Calculated properties

When BaVS3 (Pm-3m) (at 4 GPa) is calculated with DFT-LDA, the density of states within about 0.2 eV of the Fermi level is 0.532 states/eV per atom and the spin polarisation near the Fermi level is 13.38 %.
We ran DFT (PBEsol) on Ta4VW (C2/m) (+2.25% shear strain between [010] and [001]) and found that its density of states within about 0.2 eV of the Fermi level is 1.210 states/eV per atom, its energy relative to the unstrained cell is 1.627 meV/atom and its shear stress is 1.392 GPa.
When CoSn2 (I4/mcm) (-2.25% uniaxial strain along [001]) is calculated with DFT (PBEsol), the density of states within about 0.2 eV of the Fermi level is 0.459 states/eV per atom, the energy relative to the unstrained cell is 5.376 meV/atom and the uniaxial stress, positive in tension is -4.561 GPa.
We ran SCAN+rVV10 on monoclinic Cu2MgSSe3Si (Cm, #8) (-1.6% biaxial strain in the (001) plane) and found that its mean electron mass is 0.18 electron masses.
When orthorhombic Ba-Pt-Ni-Al compound BaPtNiAl5 (Imm2, #44) is calculated with PET-OMat-S (machine-learned potential) (remark: without LO-TO splitting), the top optical phonon is 425 cm⁻¹.
We ran G0W0+BSE on rhombohedral BiHg2O6Sb (R-3, #148) and found that its median energy of the optical transitions is 5.567 eV.
We ran DFT (PBEsol) on tetragonal Co-Ag-Cu compound CoAg2Cu (P4/mmm, #123) (on the lattice of CoPt2Cu) and found that its bulk modulus is 194 GPa.
When tetragonal Bi4CsKMg4Na2 (I4mm, #107) is calculated with r2SCAN meta-GGA, the energy of formation is -0.55 eV per atom.
We ran HISS on tetragonal Co-Au compound Co4Au (I4/m, #87) (spins ferromagnetic) and found that its theoretical band gap is 0.00 eV.
When orthorhombic AgCuSb2Se4 (Pmn21, #31) (on the lattice of CuAgSb2S4) is calculated with r2SCAN meta-GGA, the mean distance to the nearest neighbour is 2.478 Å and the mean distance from the Se site to its first shell of neighbours is 2.571 Å.
When orthorhombic Cu2S4SiZn (+1.5% uniaxial strain along [001]) is calculated with DFT (PBEsol), the onset of strong absorption (10 per μm) is 2.800 eV, the reflectance at 589 nm is 27.48 %, the refractive index at 589 nm is 3.199, the extinction coefficient at 589 nm is 0.122, the refractive index at 193 nm is 2.403 and the extinction coefficient at 193 nm is 1.915.
We ran r2SCAN meta-GGA on orthorhombic GeLu4S2Si (Cmmm, #65) and found that its volume is 21.5 Å³ per atom.
When orthorhombic chromium nickel boride (Cr2NiB2) (Immm, #71) is calculated with DFT (PBEsol), the lowest optical phonon at the zone centre (negative if imaginary) is 206.7 cm⁻¹.
When tetragonal As2BaGe2 (P42mc, #105) (+1.5% shear strain between [001] and [100]) is calculated with r2SCAN meta-GGA, the energy relative to the unstrained cell is 0.603 meV/atom and the shear stress is 0.473 GPa.
We ran MS-PBEl on tetragonal lead zinc sulfide (Pb3Zn2S5) (I-4m2, #119) and found that its hole mass (harmonic mean over directions) is 0.738 m_e.
We ran r2SCAN meta-GGA on tetragonal bismuth oxide (Bi2O3) (P-421c, #114) (remark: doubtful) and found that its hole mass (harmonic mean over directions) is 2.362 m_e.